DFT results

amorphous SiO2 with 4.1 OH per nm², reaction O-H* + SiH3(NiPr2) → O-SiH3* + HNiPr2 (SiH3(NiPr2) = (diisopropylamino)silane), 1.45 nm² cell by r²SCAN+rVV10 (remark: one patch of a glass that a learned potential made; the reference surface relaxed to a lower form; the slab has a lower form) => length of the new Si-O bond in the product 1.66 angstrom